Simulation summary

Si dangling bond back-bonded to one Ge, one O and one Si near the interface of HfO2/SiO2 on Si0.75Ge0.25(001) pseudomorphically strained to Si (0.6 Å into the Si0.75Ge0.25 from interface 1, the upper (001) face of Si0.75Ge0.25 against SiO2, total charge 0, reaction: Si• + HCl → Si-Cl + H) was studied in r2SCAN (remark: one path at one site in one model; the molecule starts bonded to another atom; the released atom ends up bonded, not free; an end point may not be fully relaxed; not checked against measurements), where its formation energy of the initial state from the neutral dangling bond and gas-phase HCl equals -0.72 eV.

Within HISS, a Si dangling bond back-bonded to three N atoms near the interface of Si3N4 on the polar faces of Al0.25Ga0.75N (1.0 Å into the amorphous Si3N4 from interface 2, the N face, (000-1), of Al0.25Ga0.75N against Si3N4, total charge 0, reaction: among the atoms of Si• + HCl, a step that breaks N-Si and Si-H and forms N-H and Si-Cl) (remark: one path at one site in one model; the dangling bond's spin starts on another atom; not checked against measurements) is found to have a formation energy of the initial state from the neutral dangling bond and gas-phase HCl of 0.10 eV and an E(separated products) − E(separated reactants) of 0.59 eV.

Within LC-ωPBE, a Ga dangling bond back-bonded to three N atoms near the interface of SiO2 on the polar faces of GaN (0.7 Å into the GaN from interface 1, the Ga face, (0001), of GaN against SiO2, total charge 0, reaction: among the atoms of Ga• + HCl, a step that breaks O-H and forms Ga-Cl) (remark: one path at one site in one model; an end point may not be fully relaxed; not checked against measurements) is found to have a formation energy of the initial state from the neutral dangling bond and gas-phase HCl of -0.24 eV and an E(separated products) − E(separated reactants) of 0.62 eV.

Within r2SCAN+rVV10, a Ge dangling bond (backed by three O) near the interface of GeO2 on Ge(001) (3.7 Å into the amorphous GeO2 from interface 2, total charge 0, reaction: Ge• + HCl → Ge-Cl + H) (remark: one path at one site in one model; the released atom ends up bonded, not free; an end point may not be fully relaxed; the path dips below its start; not checked against measurements) is found to have a formation energy of the initial state from the neutral dangling bond and gas-phase HCl of -0.49 eV.

Within r2SCAN+rVV10, a Si dangling bond (backed by three Si) near the interface of HfO2 on Si(001) (0.7 Å into the Si from interface 2, the lower (001) face of Si against HfO2, total charge 0, reaction: Si• + HCl → Si-Cl + H) (remark: one path at one site in one model; the released atom ends up bonded, not free; not checked against measurements) is found to have a formation energy of the initial state from the neutral dangling bond and gas-phase HCl of -0.13 eV, an ETS relative to neutral DB + HCl(g) of -0.09 eV and an E(separated products) − E(separated reactants) of 0.12 eV.

Within r2SCAN+rVV10, a Si DB (Si_3 back-bonded) near SiO2/Si0.75Ge0.25(001), with Si0.75Ge0.25 strained to Si (0.8 Å into the Si0.75Ge0.25 from interface 2, total charge 0, reaction: Si• + HCl → Si-Cl + H) (remark: one path at one site in one model; the released atom ends up bonded, not free; not checked against measurements) is found to have a formation energy of the initial state from the neutral dangling bond and gas-phase HCl of 0.78 eV, an ETS relative to neutral DB + HCl(g) of 1.14 eV, an EFS relative to neutral DB + HCl(g) of -0.04 eV and an E(separated products) − E(separated reactants) of 0.93 eV.

a trivalent silicon defect bonded to three oxygen atoms near the SiO2/Si(001) interface in model 3 (3.6 Å into the amorphous SiO2 from interface 2, total charge 0, reaction: Si• + HCl → Si-Cl + H) was studied in r2SCAN+rVV10 (remark: one path at one site in one model; the released atom ends up bonded, not free; not checked against measurements), where its formation energy of the initial state from the neutral dangling bond and gas-phase HCl equals -0.50 eV, its ETS relative to neutral DB + HCl(g) equals -0.11 eV and its E(separated products) − E(separated reactants) equals -0.61 eV.